Q: What does PBEsol ΔSCF on r2SCAN+rVV10 geometries give for a surface Ir atom (bonded to 9 Ir, and to Cl and W of the adsorbate; 0.1 Å above the adsorbate-free surface's top heavy atom) beside reacted WOCl4 (split into Cl3OW (on Ir) and Cl (on Ir)) on bare Ir(111) surface (surface concentration Γ = 0.98 nm⁻²) (remark: its lab check passed, but had no case like this; other products may be lower)?
A: The BE(Ir 4f7/2) relative to the Fermi edge with single-line experimental calibration is 60.54 eV and the Ir 4f7/2 binding energy shift relative to the substrate peak is -0.27 eV.